Calculated properties

crystal & symmetry & case & functional & remark & defect formation energy [eV] \\
\hline
CsCu$_{3}$S$_{2}$ & P$\bar{3}$m1 & neutral Cs-site vacancy, 36-atom cell, μ$_{i}$ = μ$_{i}$(pure element) & DFT (LDA) & doubtful: it includes the strain energy of another functional's geometry & 3.49 \\
Ba$_{2}$Zn$_{4}$Ga$_{3}$Ge & C222 & neutral Ge-on-Ga antisite (5-fold site), 30-atom cell, μ$_{i}$ = μ$_{i}$(pure element) & PET-MAD-S 1.6 (machine-learned potential) & - & -0.26 \\
In5GaAs3Sb3 & P3m1 & neutral In vacancy (site 4 of 5), 36-atom cell, from the pure elements & DFT-PBEsol & - & 3.14 \\
Mg2AuZn3 & Fmmm & neutral Au-on-Mg antisite (next to 2 Au, 2 Mg and 10 Zn), 36-atom cell, from the pure elements & DFT-PBEsol & doubtful & 0.19 \\
Ga$_{3}$P$_{2}$As & P6$_{3}$mc & neutral P-site vacancy (site 1 of 2), 36-atom cell, μ$_{i}$ = μ$_{i}$(pure element) & PET-OMat-S (machine-learned potential) & - & 3.07 \\
GaBAs$_{2}$ & Fmm2 & neutral As-on-Ga antisite (site 2 of 2), 32-atom cell, μ$_{i}$ = μ$_{i}$(pure element) & vdW-DF & doubtful: it includes the strain energy of another functional's geometry & 2.08 \\
zirconium monotelluride (ZrTe) & - & neutral Te-site vacancy in a sheet, Zr-rich environment, 36 atoms per supercell & PET-OMat-S (machine-learned potential) & - & 1.26 \\
Zr$_{3}$SSe$_{5}$ & P3m1 & neutral S-site vacancy, 36-atom cell, μ$_{i}$ = μ$_{i}$(pure element) & r2SCAN+rVV10 & - & 4.32 \\